First-principles data

Within r2SCAN+SOC, ZnAu2O4 in I41/a is found to have a 900 K intrinsic carrier concentration of 4.6e+16 per cm³.

Within r2SCAN+SOC, eta-Ta2N3 in Pnma (remark: The undoped crystal's own electrons and holes change the coefficient by 10 μV/K or more up to 10²¹ per cm³ at 300 K, up to 10²¹ at 600 K and up to 10²¹ at 900 K, and the second set's often at heavier doping and lower temperature too. Those values hang on the overlap, and on giving electrons and holes the same relaxation time. r2SCAN can close a real gap. HSE06 gives these bands no gap) is found to have a 300 K intrinsic carrier concentration of 6.3e+21 per cm³, a 600 K intrinsic carrier concentration of 6.3e+21 per cm³ and a 900 K intrinsic carrier concentration of 6.2e+21 per cm³.

Within HSE06+SOC, Ag8SF6 in R-3 is found to have a 600 K intrinsic carrier concentration of 3e+15 per cm³ and a 900 K intrinsic carrier concentration of 1.9e+17 per cm³.

AgPdRhO4 in Imma was studied in HSE06+SOC, where its 600 K intrinsic carrier concentration equals 2.3e+15 per cm³ and its 900 K intrinsic carrier concentration equals 2.9e+17 per cm³.